compound & space group & system & theory & remark & solution energy (against bulk Be and diamond) [eV] \\
\hline
CTa$_2$ & P$\bar{3}$m1 & beryllium at the carbon position & RPBE on r2SCAN geometries & not checked against measurements & 3.30 \\